compound & space group & theory & result \\
\hline
Ti3Mn2Ag & P4/mmm & DFT (r2SCAN) & electrons per atom (filled shells, Ti 3d) 2.9; band centre from the Fermi level (filled shells, Ti 3d) -1.77 eV; electrons per atom (filled shells, Mn 3d) 6.0; band centre from the Fermi level (filled shells, Mn 3d) -1.45 eV; electrons per atom (filled shells, Ag 4d) 9.8; band centre from the Fermi level (filled shells, Ag 4d) -5.44 eV \\
C30H15IN9 & P1 & r2SCAN+rVV10 & electrons per atom (filled shells, C 2p) 2.6; band centre from the valence band top (filled shells, C 2p) -5.84 eV; electrons per atom (filled shells, H 1s) 0.6; band centre from the valence band top (filled shells, H 1s) -6.65 eV; electrons per atom (filled shells, N 2p) 3.4; band centre from the valence band top (filled shells, N 2p) -4.39 eV \\
Zr$_{6}$CON$_{2}$ & R3, No. 146 & DFT (r2SCAN) & electrons per atom (filled shells, Zr 4d) 2.8; band centre from the Fermi level (filled shells, Zr 4d) -2.33 eV; electrons per atom (filled shells, C 2p) 3.2; band centre from the Fermi level (filled shells, C 2p) -3.22 eV; electrons per atom (filled shells, O 2p) 4.9; band centre from the Fermi level (filled shells, O 2p) -6.71 eV \\
Al$_{4}$NiCe & Cmcm, No. 63 & DFT (r2SCAN) & electrons per atom (filled shells, Ce 5d) 2.7; band centre from the Fermi level (filled shells, Ce 5d) -2.54 eV; electrons per atom (filled shells, Ce 4f) 1.1; band centre from the Fermi level (filled shells, Ce 4f) -0.43 eV; electrons per atom (filled shells, Ni 3d) 8.9; band centre from the Fermi level (filled shells, Ni 3d) -2.57 eV \\
PdRh$_{3}$Ca$_{2}$Ge$_{4}$ & P-4m2, No. 115 & DFT (r2SCAN) & electrons per atom (filled shells, Ge 4p) 2.9; band centre from the Fermi level (filled shells, Ge 4p) -3.56 eV \\
Te$_{7}$O$_{6}$F$_{30}$ & P-1, No. 2 & r2SCAN+rVV10 & electrons per atom (filled shells, F 2p) 5.5; band centre from the valence band top (filled shells, F 2p) -2.53 eV \\
VFeBeGa & F-43m & DFT (r2SCAN) & electrons per atom (filled shells, V 3d) 4.0; band centre from the Fermi level (filled shells, V 3d) -2.25 eV; electrons per atom (filled shells, Fe 3d) 6.9; band centre from the Fermi level (filled shells, Fe 3d) -2.31 eV; electrons per atom (filled shells, Ga 4s) 0.9; band centre from the Fermi level (filled shells, Ga 4s) -8.50 eV \\
In$_{4}$Ag$_{2}$Ba$_{3}$ & C2/m, No. 12 & DFT (r2SCAN) & electrons per atom (filled shells, In 5p) 2.6; band centre from the Fermi level (filled shells, In 5p) -1.51 eV \\
YPd4As2 & P42/mnm & DFT (r2SCAN) & electrons per atom (filled shells, Y 4d) 2.0; band centre from the Fermi level (filled shells, Y 4d) -2.89 eV; electrons per atom (filled shells, Pd 4d) 9.2; band centre from the Fermi level (filled shells, Pd 4d) -3.22 eV; electrons per atom (filled shells, As 4s) 1.6; band centre from the Fermi level (filled shells, As 4s) -12.05 eV \\
Ir$_{9}$Rh$_{2}$Fe & P4/mmm, No. 123 & DFT (r2SCAN) & electrons per atom (filled shells, Fe 3d) 6.5; band centre from the Fermi level (filled shells, Fe 3d) -3.56 eV; electrons per atom (filled shells, Rh 4d) 8.1; band centre from the Fermi level (filled shells, Rh 4d) -3.60 eV; electrons per atom (filled shells, Ir 5d) 7.9; band centre from the Fermi level (filled shells, Ir 5d) -3.74 eV \\
Y3Sn5Bi2 & Cmmm & r2SCAN+rVV10 & electrons per atom (filled shells, Y 4d) 2.2; band centre from the Fermi level (filled shells, Y 4d) -2.46 eV; electrons per atom (filled shells, Sn 5s) 1.5; band centre from the Fermi level (filled shells, Sn 5s) -7.26 eV; electrons per atom (filled shells, Sn 5p) 2.6; band centre from the Fermi level (filled shells, Sn 5p) -2.86 eV \\
Eu$_{2}$SrSbI$_{3}$ & P4/mmm, No. 123 & r2SCAN+rVV10 & electrons per atom (filled shells, Eu 5d) 1.4; electrons per atom (filled shells, Eu 4f) 7.0; band centre from the Fermi level (filled shells, Eu 4f) -0.36 eV; electrons per atom (filled shells, Sb 5s) 1.6; band centre from the Fermi level (filled shells, Sb 5s) -8.85 eV; electrons per atom (filled shells, Sb 5p) 4.3 \\
PaRb$_{3}$S$_{4}$ & Cmmm, No. 65 & r2SCAN+rVV10 & electrons per atom (filled shells, Rb 4p) 6.0; band centre from the valence band top (filled shells, Rb 4p) -10.24 eV; electrons per atom (filled shells, Pa 6d) 2.7; electrons per atom (filled shells, Pa 5f) 1.7; band centre from the valence band top (filled shells, Pa 5f) -0.99 eV; electrons per atom (filled shells, S 3p) 4.8 \\
CaAg6In6 & Immm & DFT (r2SCAN) & electrons per atom (filled shells, Ag 4d) 9.8; band centre from the Fermi level (filled shells, Ag 4d) -5.30 eV; electrons per atom (filled shells, In 5s) 1.3; band centre from the Fermi level (filled shells, In 5s) -5.55 eV; electrons per atom (filled shells, In 5p) 2.4; band centre from the Fermi level (filled shells, In 5p) -3.14 eV \\
Al$_{3}$AuY$_{3}$Ge$_{2}$ & P-62m, No. 189 & DFT (r2SCAN) & electrons per atom (filled shells, Ge 4s) 1.3; band centre from the Fermi level (filled shells, Ge 4s) -9.20 eV; electrons per atom (filled shells, Ge 4p) 3.0; band centre from the Fermi level (filled shells, Ge 4p) -3.16 eV \\
C$_{10}$H$_{2}$N$_{4}$O$_{8}$Pb$_{3}$ & C2/c, No. 15 & r2SCAN+rVV10 & electrons per atom (filled shells, Pb 6s) 1.9; band centre from the valence band top (filled shells, Pb 6s) -5.03 eV; electrons per atom (filled shells, Pb 6p) 1.0; band centre from the valence band top (filled shells, Pb 6p) -2.97 eV; electrons per atom (filled shells, C 2p) 2.3; band centre from the valence band top (filled shells, C 2p) -5.47 eV \\
AlGaNi$_{4}$Zr$_{2}$ & P-3m1, No. 164 & DFT (r2SCAN) & electrons per atom (filled shells, Zr 4d) 3.1; band centre from the Fermi level (filled shells, Zr 4d) -2.38 eV; electrons per atom (filled shells, Ni 3d) 8.8; band centre from the Fermi level (filled shells, Ni 3d) -2.07 eV; electrons per atom (filled shells, Ga 4s) 1.2; band centre from the Fermi level (filled shells, Ga 4s) -7.21 eV \\
InPd$_{8}$Y$_{3}$ & R3m, No. 160 & DFT (r2SCAN) & electrons per atom (filled shells, In 5p) 2.0; band centre from the Fermi level (filled shells, In 5p) -3.26 eV \\
In3Se & R-3m & r2SCAN+rVV10 & electrons per atom (filled shells, In 5s) 1.3; band centre from the Fermi level (filled shells, In 5s) -5.03 eV; electrons per atom (filled shells, In 5p) 1.6; electrons per atom (filled shells, Se 4p) 4.4; band centre from the Fermi level (filled shells, Se 4p) -3.84 eV \\
Rh$_{4}$ScSr$_{2}$As$_{3}$ & P-4m2, No. 115 & DFT (r2SCAN) & electrons per atom (filled shells, As 4p) 3.8; band centre from the Fermi level (filled shells, As 4p) -4.11 eV \\
Cu$_{4}$Sc$_{2}$CaSi$_{4}$ & Immm, No. 71 & DFT (r2SCAN) & electrons per atom (filled shells, Sc 3d) 2.0; band centre from the Fermi level (filled shells, Sc 3d) -2.26 eV; electrons per atom (filled shells, Cu 3d) 9.7; band centre from the Fermi level (filled shells, Cu 3d) -3.59 eV; electrons per atom (filled shells, Si 3p) 3.5; band centre from the Fermi level (filled shells, Si 3p) -3.04 eV \\
Zn$_{6}$CuPt & R-3m, No. 166 & DFT (r2SCAN) & electrons per atom (filled shells, Pt 5d) 9.4; band centre from the Fermi level (filled shells, Pt 5d) -3.78 eV; electrons per atom (filled shells, Cu 3d) 9.8; band centre from the Fermi level (filled shells, Cu 3d) -3.58 eV; electrons per atom (filled shells, Zn 3d) 10; band centre from the Fermi level (filled shells, Zn 3d) -8.05 eV \\
Ga$_{2}$InZr$_{2}$ & P4/mbm, No. 127 & DFT (r2SCAN) & electrons per atom (filled shells, Ga 4s) 1.0; band centre from the Fermi level (filled shells, Ga 4s) -7.42 eV; electrons per atom (filled shells, Ga 4p) 2.4; band centre from the Fermi level (filled shells, Ga 4p) -3.31 eV \\
Rh$_{6}$MgGe$_{3}$P & P-6m2, No. 187 & DFT (r2SCAN) & electrons per atom (filled shells, P 3p) 3.3; band centre from the Fermi level (filled shells, P 3p) -5.80 eV \\